Q: What does LAK + Landauer transport give for Cl at the Σ9 (114)[1-10] symmetric tilt grain boundary in fcc Cu (substituting for Cu, 0.92 solute atoms per nm²) (remark: the same calculation in r2SCAN missed its lab check on pure metals' clean boundaries; a lower structure may exist; may not be converged; the boundary changed form in its last relaxation)?
A: The increase in resistance-area product over the clean boundary is 0.131 fΩ m², the specific resistance is 0.253 fΩ m², the mean electron reflection probability is 22.2 % and the Landauer conductance per unit area is 0.8783 ×10¹⁵ S/m².

Q: What does PBEsol + Landauer transport give for the tantalum-containing Σ = 13 (510)[001] symmetrical tilt boundary in body-centred cubic Mo (substitutional solute on the Mo site, 1.32 atoms nm⁻²) (remark: the same calculation in r2SCAN missed its lab check on pure metals' clean boundaries; may not be converged)?
A: The increase in resistance-area product over the clean boundary is 0.002 fΩ m², the specific resistance is 0.562 fΩ m², the mean electron reflection probability is 41.7 % and the Landauer conductance per unit area is 0.7416 ×10¹⁵ S/m².